[DFT-r2SCAN] tetragonal lanthanum oxide chloride, S substituting for Cl (S_Cl), on 1 of 16 sublattice sites (remark: doubtful): calculated energy gap between occupied and unoccupied states = 0.903 eV
[DFT-r2SCAN] rhombohedral SnSi11 (space group R3), neutral Si-site vacancy (V_Si) (site 2 of 7), supercell size: 24 atoms: calculated energy gap between occupied and unoccupied states = 0.000 eV
[DFT-PBEsol] trigonal Ga4Al2N3P3 (space group P3m1), neutral antisite Ga on the P sublattice (Ga_P) (site 2 of 3), supercell size: 36 atoms: calculated energy gap between occupied and unoccupied states = 0.000 eV
[PBE+D3(BJ)] monoclinic BiSb3Te6 (space group Cm), Cl substituting for Te (Cl_Te) (site 4 of 6), on 1 of 18 sublattice sites: calculated energy gap between occupied and unoccupied states = 0.000 eV